GeS2 (germanium disulfide) in P42/nmc, indium incorporated on the germanium sublattice (In_Ge), substituted fraction x = 1/18
functional: HSE06+D3(BJ)
remark: doubtful
total magnetic moment per cell: 1 μB

Ta2WVS8 in Pmm2, neutral Ta vacancy (site 2 of 2), 24-atom cell
functional: HISS
total magnetic moment per cell: 1.001 μB
highest spin magnetic moment among all atomic sites: 0.410 μB